First-principles data

DFT (r2SCAN) gives an O vacancy with added N near the interface of amorphous HfO2 on amorphous In2O3 (1.3 Å into the amorphous In2O3 from interface 1) (remark: one site in one model; a nearby site is lower; a lower state of another sort isn't counted; a lower structure may be missing; the passivant doesn't stay bonded at the defect; includes a wider rearrangement of the stack; an unsure charge correction; not checked against measurements) an energy released on binding a free N atom, with the Fermi level at the valence-band maximum of amorphous In₂O₃ of 6.30 eV and a N binding energy with EF at midgap of a-In₂O₃ (free-atom reference, positive = bound) of 4.61 eV.
DFT (r2SCAN) predicts that V_O + N near the interface of a-HfO₂ on a-InGa₃Zn₂O₈ (z = 1.4 Å into amorphous InGa₃Zn₂O₈, with z = 0 at interface 1) (remark: one site in one model; includes a wider rearrangement of the stack; a lower state of another sort isn't counted; a lower structure may be missing; not checked against measurements) has a N binding energy with EF at the conduction band edge of a-InGa₃Zn₂O₈ (free-atom reference, positive = bound) of 2.42 eV.
DFT (r2SCAN) predicts that an O vacancy with added N near the interface of orthorhombic Hf₀.₅Zr₀.₅O₂(100) on amorphous Al₂O₃ (z = 0.0 Å into amorphous Al₂O₃, with z = 0 at interface 1) (remark: one site in one model; a lower structure may be missing; includes a wider rearrangement of the stack; its depth differs with its charge; not checked against measurements) has a binding energy (positive if bound) relative to a free N atom (Fermi level at the VBM of orthorhombic Hf0.5Zr0.5O2) of 3.50 eV.